DFT results

[PBE0-D3(BJ)//ωB97X-D3(BJ)] the gas-phase dissociative ionization e⁻ + Mo(OAc)2 → Mo(OAc) + OAc⁺ (rearranged) + 2 e⁻ (remark: not checked against measurements): thermochemical reaction threshold ΔE(0 K) = 13.15 eV
[transition-state theory on rev-vdW-DF2//r2SCAN+rVV10 (no better than guessing on published processes)] bare Mo(110) versus amorphous Si3N4 with 4.3 NH2 and 4.3 NH per nm², initial uptake of MoO2Cl2 after the inhibitor methanesulfonic acid (100 Pa; a layer with a one-molecule gap in each cell wherever it stays), precursor at 10 Pa (remark: this method missed its lab check on sticking probabilities; first steps on ideal surfaces, not a film's selectivity; one patch of a glass that a learned potential made; the limits are for a further step that takes 1 s or no time; the slab has a lower form; this approach missed its lab check on selectivity; uptake on Mo(110) is rough; uptake on Si3N4 may be too high): lower bound on the uptake rate on Mo(110) relative to that on Si3N4 at 250 °C, as log10 = -3.6, lower bound on the uptake rate on Mo(110) relative to that on Si3N4 at 400 °C, as log10 = -5.7, lower bound on the uptake rate on Mo(110) relative to that on Si3N4 at 550 °C, as log10 = -7.1, upper bound of log_10(r_Mo(110)/r_Si3N4), r = uptake rate, at 250 °C = 8.7, upper bound of log_10(r_Mo(110)/r_Si3N4), r = uptake rate, at 400 °C = 6.8, upper bound of log_10(r_Mo(110)/r_Si3N4), r = uptake rate, at 550 °C = 5.5
[scalar-relativistic Hartree-Fock] an isolated pair of neutral H and Hf atoms, lowest electronic state found, head-on collision, by centre-of-mass energy (remark: not checked against measurements; lacks spin-orbit coupling, which matters here): turning-point distance for a collision energy of 1 eV = 1.316 Å, turning-point distance for a collision energy of 3 eV = 1.212 Å, turning-point distance for a collision energy of 10 eV = 1.006 Å, turning-point distance for a collision energy of 30 eV = 0.774 Å, turning-point distance for a collision energy of 100 eV = 0.542 Å
[r2SCAN+rVV10] GeS2 glass, reaction Ge-S + HF → Ge-F + H-S of one molecule with one Ge-S bond, one typical bond, r = 2.27 Å, θ(Ge–S–Ge) = 82°, nearest neighbors of attacked Ge: 4 S, of leaving S: 2 Ge (remark: not checked against measurements; a learned potential made the glass): initial-state energy (molecule next to the bond) referenced to the free gas and the bare glass = -0.31 eV
[PBEsol on rescaled r2SCAN geometries] Ti5Si3 (P63/mcm), O trapped at a vacancy of Ti, the lowest of the inequivalent Ti sites, O next to 5 Ti (remark: not checked against measurements; includes the vacancy's move to another kind of site; a site further from the vacancy may bind it more): ZPE-uncorrected E_bind(O_i–vacancy) with attraction taken as positive = -0.64 eV, trapping energy of interstitial oxygen at the vacancy (positive if trapping is favourable, including r2SCAN zero-point energy) = -0.64 eV
[ωB97M-V//r2SCAN+rVV10] a-HfO2 slab with 6.7 surface OH per nm², reaction BuSH → SBu* + H* (by S-H scission; BuSH = butanethiol), 1.19 nm² supercell (remark: r2SCAN+rVV10 missed its lab check on barriers; one patch of a glass that a learned potential made): activation barrier from the adsorbed state = 0.43 eV, TS energy relative to separated reactants = -0.73 eV
[HSE06 hybrid DFT] interstitial O in amorphous InGaZnO4, mean over 3 sites with 2 Ga + 1 Zn around the defect's anion, Fermi level at the conduction band minimum, against ½O2 (remark: a learned potential made the glass; not checked against measurements, and a related check on crystals missed): E_f (q = -2) = -0.95 eV
[harmonic transition-state theory on optB88-vdW//rev-vdW-DF2] CHCHCH(ads) → C2H2(ads) + CH(ads) on RhSi(011) with Si termination, MnP structure type, axes b < a < c (remark: the same calculation in rev-vdW-DF2 missed its lab check on barriers): log10(kf/s⁻¹) at 200 °C = -9.3, log10(kf/s⁻¹) at 300 °C = -5.4, log10(kf/s⁻¹) at 400 °C = -2.7, log10 kb (s⁻¹ per site, unit coverages) at 300 °C = 5.4
[r2SCAN ΔSCF on r2SCAN+rVV10 geometries] amorphous SiO2 surface with OH at an areal density of 4.1 nm⁻², N atom (in C6H14NSi; bonded to 2 C and Si; accepting an H bond from O) of the adsorbed product of the step O-H* + SiMe3(NC4H8) → O-SiMe2(NC4H8)* + CH4, 0.69 nm⁻² coverage (remark: its lab check passed, but had no case like this; one small patch, and a learned potential made the glass; the surface is metastable, as it has a lower form; the product may have lower forms): N 1s core ionization energy (relative to the vacuum level of the surface with no adsorbate, calibrated using one experimental peak) = 404.20 eV
[r2SCAN+rVV10] bare (111)-oriented platinum surface, surface Pt atom (bonded to 9 Pt, and to Cl of the adsorbate; level with the adsorbate-free surface's top heavy atom; one of 6 alike) beside the adsorbed product of the step MoO2Cl* → MoO2* + Cl* (earlier: MoO2Cl2 dissociates at its bond to Cl), 0.94 nm⁻² coverage (remark: the program warned about the relaxation's electronic state; the product may have lower forms): smallest bond length d(Pt–Pt) = 2.67 Å, length of the longest platinum–platinum bond = 2.96 Å, length of the Pt-Cl bond to the adsorbed species = 2.49 Å
[HSE06 on r2SCAN geometries] a-In-Zn-O (cation ratio In:Zn = 1:2), O atom (bonded to 4 Zn at 1.91 to 2.20 Å), quenched, defect-free, sample ID 1 (remark: such values missed their lab check; a learned potential made the glass): oxygen-17 quadrupolar coupling C_Q = 2.69 MHz
[r2SCAN meta-GGA] iridium (Ir) (No. 225), compressed along the [110] axis, cell otherwise free to relax (remark: not checked against measurements; in r2SCAN an instability sets in before the peak): ideal compressive strength (first maximum of the true stress) = 193.8 GPa, compressive strain (L0 − L)/L0 at the stress peak = 17.4 %, σ_ideal/E = 0.315
[LAK on r2SCAN geometries] a-In-Ga-O (cation ratio In:Ga = 1:5), Ga atom (bonded to 4 O at 1.85 to 1.87 Å), quenched, defect-free, sample ID 1 (remark: such values missed their lab check; a learned potential made the glass): ⁷¹Ga QCC (C_Q) = -12.4 MHz
[transition-state theory on rev-vdW-DF2//r2SCAN+rVV10] anatase TiO2(101) without adsorbates, etch step CF4(g) → CF3 (on 1 O) + F (on 1 Ti) (CF4 breaking its C-F bond), 1.16 nm² surface cell (remark: not checked against measurements): log10(rate/s⁻¹) per free site, from the gas at 1 Torr and 25 °C = -33.0, log10(rate/s⁻¹) per free site, from the gas at 1 Torr and 250 °C = -17.8, log10(rate/s⁻¹) per free site, from the gas at 1 Torr and 600 °C = -9.5, log10 k_ads→TS (s⁻¹) at 25 °C, adsorbed state as reactant = -25.3, log10 k_ads→TS (s⁻¹) at 250 °C, adsorbed state as reactant = -9.2
[r2SCAN meta-GGA] diamond cubic Si (Fd-3m), Sb on Si's site next to interstitial Cl, net spin 1 μB at charge +1 and 0 μB at charge 0, in a metastable form at charge 0 (remark: one charge is never the lowest (negative U); the pair isn't bound at some charges; one vibration describes it poorly; such values missed their lab check): electron–phonon coupling strength (Huang–Rhys factor) in charge state +1, from the geometry of charge state 0 = 19, effective vibrational quantum ħΩ at charge +1 along the generalized coordinate Q between charge states +1 and 0 = 14 meV, effective vibrational quantum ħΩ at charge 0 along the generalized coordinate Q between charge states +1 and 0 = 14 meV, full width at half maximum of the emission band at 0 K for hole capture at charge 0 = 0.07 eV
[RPBE on rescaled PBEsol geometries] Rh (Fm-3m), step along [010] on the (100) surface, unreconstructed, one layer high, from the vicinal (501) surface with terraces 9.4 Å wide (remark: the same calculation in r2SCAN+rVV10 missed its lab check): E_step per period along the step = 352 meV, step line energy = 91.5 meV/Å
[HSE06 hybrid DFT] 4H-silicon carbide (No. 186), C vacancy (V_C), most stable geometry for each charge state (remark: not checked against measurements): formation enthalpy change ΔHf of the defect (q = +2, EF = E_VBM) at -1.5% hydrostatic volumetric strain = -10 meV, formation enthalpy change ΔHf of the defect (q = +2, EF = E_VBM) at +1.5% hydrostatic volumetric strain = 0 meV, strain-induced shift in formation energy under -2% in-plane biaxial strain on (001), q = +2, EF = E_VBM = 51 meV, strain-induced shift in formation energy under +2% in-plane biaxial strain on (001), q = +2, EF = E_VBM = 161 meV, E_form(ε = -1%) − E_form(ε = 0), uniaxial σ ∥ [100], q = +2, EF = EV, lowest-energy orientation = 119 meV, E_form(ε = +1%) − E_form(ε = 0), uniaxial σ ∥ [100], q = +2, EF = EV, lowest-energy orientation = 73 meV
[scalar-relativistic r2SCAN] free pair of neutral helium and platinum atoms, lowest electronic state found, classical scattering, repulsive part of the potential, Pt projectile on a stationary He target, lab-frame energy (remark: not checked against measurements): Sn(E = 4974 eV) = 326 eV Å², Sn(E = 14922 eV) = 534 eV Å², Sn(E = 49739 eV) = 786 eV Å², Sn(E = 149218 eV) = 948 eV Å²
[r2SCAN + spin-orbit coupling + Boltzmann transport] Ru2B3 (P63/mmc) (remark: the same calculation in r2SCAN missed its lab check): ρa(295 K), phonon-limited = 4.27 μΩ·cm, phonon-limited electrical resistivity along c at 295 K = 8.53 μΩ·cm, average electrical resistivity over crystal directions at 295 K, phonon scattering only = 5.12 μΩ·cm
[r2SCAN on r2SCAN+rVV10 geometries] phosphosilicate glass with one P to eight Si (modelled as Si32P4O74), reaction Si-O + HF → Si-F + H-O of one molecule with one Si-O bond, at one 1.62 Å bond picked for a low transition state, with the attacked Si bonded to 4 O, and the leaving O to 2 Si at an angle of 132° to the bond (remark: the same calculation in r2SCAN+rVV10 missed its lab check on reaction energies; the glass is a bond-switching model): energy of the product minus that of the free molecule plus the empty glass = -0.47 eV
[r2SCAN-D4//ωB97X-D3(BJ)] gas-phase DEA reaction GeClI2 + e⁻ → GeClI + I⁻ (remark: not checked against measurements): thermochemical reaction threshold ΔE(0 K) = -1.87 eV
[scalar-relativistic ωB97M-V] free pair of neutral silicon and arsenic atoms, lowest potential curve found, separated-atom asymptote set to zero (remark: not checked against measurements): energy relative to the separated atoms at R = 0.5 Å = 928.9 eV, energy relative to the separated atoms at R = 0.6 Å = 531.1 eV, energy relative to the separated atoms at R = 0.7 Å = 303.6 eV, energy relative to the separated atoms at R = 0.8 Å = 181.8 eV, energy relative to the separated atoms at R = 0.9 Å = 114.4 eV, energy relative to the separated atoms at R = 1 Å = 74.64 eV
[GGA-PBEsol] Hf-doped wurtzite AlN with Hf on 12.5% of cation sites and charge-compensating vacancies on 4.17% of cation sites, stress-free, Al40Hf6N48 SQS supercell, one configuration: longitudinal bulk acoustic wave velocity along the c axis, open circuit = 8.03 km s⁻¹
[transition-state theory on HSE06-D3(BJ)//r2SCAN+rVV10] amorphous MoO3 with 4.1 OH per nm² (a model of molybdenum's native oxide), reaction OH* + aniline → NHPh* + H2O, 1.46 nm² cell, gas at 10 Pa (remark: r2SCAN+rVV10 missed its lab check on sticking probabilities; an upper limit; one patch of a glass that a learned potential made; with estimated vibrations): log10 of the reaction probability at 250 °C = -8.9